DFT results

compound & case & theory & remark & result \\
\hline
(2×1)-reconstructed Si₀.₅Ge₀.₅(100) surface with each dimer atom terminated by one hydrogen atom & etch step (*Ge)(*GeH)(*Si)SiH + F2(g) → (*Ge)(*GeH)SiHF + *SiF (F2 breaking the Si-Si back bond), 1.22 nm² surface cell, reaction at Si breaking its 2.36 Å bond, initial-state bond distances 1.49 Å (H), 2.36 Å (Si), 2.40 Å (Ge) and 2.45 Å (Ge) & r²SCAN+rVV10 & one random arrangement of the alloy & ΔZPE of reaction, from isolated reactants to product 0.08 eV \\
chlorine-terminated rutile TiO₂ (110) facet with 2.6 bridging and 2.6 singly coordinated Cl per nm² & etch step *TiCl2 + *O + HF(g) + HF(g) → *TiCl2-F + *O-H + HF(g), where F is shared with Ti (HF splitting its H-F bond over TiCl2 and O, with a second HF as the proton's relay), before the step, one Ti at the site has bonded neighbors O at 1.83, 1.84, 1.96, 2.01 Å and Cl at 2.47, 2.50 Å, simulation cell area 1.15 nm² & r²SCAN+rVV10 & includes the strain of a crowded layer; other bonds change too; sensitive to the slab's thickness; the product isn't quite the equation's & zero-point correction to ΔE_r, non-interacting reactants to non-interacting products 0.14 eV \\
Si(100) 2×1 with both atoms of every dimer bearing one H & etch step (*Si)2SiI2 + I(g) → (*Si)SiI3 + *Si• (I• breaking the Si-Si back bond; once the site has reacted with 1 HI), periodic surface cell, 1.18 nm² in area & r²SCAN+rVV10 & its electronic state is in doubt; without the halogen atom's spin-orbit coupling & ΔZPE of reaction (separated reactants → product) 0.01 eV \\
bare beta-Ga₂O₃(010) & reaction TiCl4 → TiCl3* + Cl* (dissociative adsorption), slab model with a 1.37 nm² lateral cell & r²SCAN+rVV10 & other bonds change too & ΔZPE of reaction (separated reactants → product) 0.04 eV \\
bare rutile SnO2(110) & etch step SF4(g) → F (on 1 Sn) + SF3 (on 1 O) (SF4 breaking its S-F bond), 1.29 nm² cell & r²SCAN+rVV10 & sensitive to the slab's thickness & ΔZPE of reaction, from isolated reactants to product 0.03 eV \\
hydroxylated (101) face of α-cristobalite (SiO₂) bearing 4.9 Q³ silanols per nm² & etch step (*NH)SiF(CH3)2 + HCl(g) → *NH2 + SiClF(CH3)2(g) (HCl breaking the last Si-N back bond), simulation box with 1.63 nm² in-plane area & r²SCAN+rVV10 & - & ZPVE term in ΔE_r (sep. reactants → sep. products) 0.11 eV \\
non-crystalline ZnSnO₃ & reaction Sn-O + NH3 → Sn-NH2 + H-O of one molecule with one Sn-O bond, at a representative 2.06 Å Sn–O bond, with the attacked Sn coordinated by 6 O, and the leaving O by 2 Zn and 2 Sn at 91°, 98° and 104° to that bond & r²SCAN+rVV10 & a learned potential made the glass; other bonds change too; the attacked bond doesn't fully break; includes a lasting rearrangement of the glass & zero-point energy correction to the reaction energy (relative to the free gas and the empty glass) 0.15 eV \\
non-crystalline GeO₂ & reaction Ge-O + HCl → Ge-Cl + H-O of one molecule with one Ge-O bond, for one representative 1.74 Å Ge–O bond, attacked Ge coordinated by 4 O, leaving O by 2 Ge, Ge–O–Ge angle 127° & r²SCAN+rVV10 & a learned potential made the glass; the attacked bond doesn't fully break & zero-point energy correction to the reaction energy (relative to the free gas and the empty glass) 0.15 eV \\
Ge(111) with one H on each top Ge atom & etch step (*Ge)SiHCl2 + H(g) → *Ge• + SiH2Cl2(g) (H• breaking the last Si-Ge back bond, from the Si side), periodic surface cell, 1.25 nm² in area & r²SCAN+rVV10 & its electronic state is in doubt & zero-point correction to ΔE_r, non-interacting reactants to non-interacting products 0.19 eV \\